Computed values

formula, space group, system, functional, remark, result
hydrogenated amorphous SiCN with 21 atomic percent hydrogen (simulated as Si46N32C26H28), -, "reaction Si-C + H2 → Si-H + H-C of one molecule with one Si-C bond, for one representative 1.9 Å Si–C bond, attacked Si coordinated by 3 N and 1 C, leaving C by 1 H and 3 Si, at 87°, 123° and 136° to the breaking bond", PBE0-D3(BJ) on r²SCAN+rVV10 geometries, not checked against measurements; the glass is a bond-switching model; this glass's gap and easiest reactions may be those of defects, relative energy ΔE of the reactant complex (free gas + empty glass = 0) 0.06 eV
a-InZnO (In:Zn = 1:3), -, "O atom (bonded to 1 In and 3 Zn; 3.68 Å from the defect) at interstitial H (charge +1; as a hydroxyl; nearest metals Zn at 2.2 Å, Zn at 2.3 Å, Zn at 2.5 Å, Zn at 2.7 Å and Zn at 2.7 Å)", HSE06 on r²SCAN geometries, such values missed their lab check; a learned potential made the glass, ¹⁷O quadrupolar coupling constant C_Q 3.46 MHz
Hf substituting for one Sc atom at a depth of 2.6 Å in Sc-terminated ScSi(010), -, "c shortest, b longest axis (c < a < b)", rev-vdW-DF2, "this method missed its lab check on pure metals; reference state: run without spin, though it may be magnetic", E_segr from a like site at 4.8 Å depth to this site (negative if exothermic) 0.02 eV
the gas-phase protolysis Al(C2H5)2(CH3O) + CH3OH → Al(C2H5)(CH3O)2 + C2H6, -, -, ωB97X-D3(BJ), -, "Al–C interatomic distance for the bond that reacts in the first reactant 1.96 Å; Al–C Mayer bond order in the first reactant (reacting bond) 1.03; Hirshfeld charge q_Al in reactant 1 0.60 e; H–O bond length (reacting bond, second reactant) 0.96 Å; Mayer bond index for the H-O bond that reacts in the second reactant 0.98"
H2O* → OH* + H* on Si/Ti-terminated Ti5Si3(0001), -, -, rev-vdW-DF2, the program warned about an electronic state, "breaking O-H bond distance at the TS 1.05 Å; magnitude of the TS imaginary frequency with the slab atoms held fixed 166 cm-1; q_ads(TS), net Bader charge -0.21 e; ZPE correction to the forward barrier -0.11 eV"
zirconium, P6_3/mmc, interstitial carbon diffusion, r²SCAN, this method missed its lab check on diffusivities, activation energy for migration in the (001) plane neglecting zero-point energy 2.27 eV; ZPE-corrected diffusion barrier in the (001) plane 2.23 eV
O2* dissociation to 2 O* on Cp/Ir(211) at 1.6 Cp/nm², -, periodic surface cell of 1.82 square nanometres, RPBE//rev-vdW-DF2, the clean surface's value is doubtful; the clean surface's cell may differ in width, "transition-state destabilisation relative to the clean surface, both energies referenced to the gas (positive = less stable) -0.03 eV"
ordered In0.25Al0.75P, P-43m, "zinc substitutional on indium (Zn_{In}), ordered compound, μ_i set to the pure elements", r²SCAN with HSE06 band edges, not checked against measurements, formation energy with the Fermi level at midgap 0.30 eV; most stable charge state with the Fermi level at midgap -1 e